Computed values

pristine TiN(100), reaction [C2H5O]* + Mo(cht)(CO)3 → [C2H5O]Mo(cht)(CO)2* + CO (Mo(cht)(CO)3 = tricarbonyl(cycloheptatriene)molybdenum) at a full inhibitor layer of ethanol (bound by EtOH → C2H5O* + ½ H2; 6.7 per nm²), less one molecule per cell,, 1.78 nm² surface unit cell, gas-phase pressure of 10 Pa
functional: transition-state theory on optB88-vdW//r2SCAN+rVV10
remark: not checked against measurements; a spectator ligand has slipped on or left its metal; its electronic state is in doubt; no saddle was found; the products lie above the transition state; with estimated vibrations
common logarithm of the net per-site reaction rate in s⁻¹ at 150 °C, competition from other reactions ignored: -19.5
common logarithm of the net per-site reaction rate in s⁻¹ at 250 °C, competition from other reactions ignored: -15.7
common logarithm of the net per-site reaction rate in s⁻¹ at 350 °C, competition from other reactions ignored: -13.1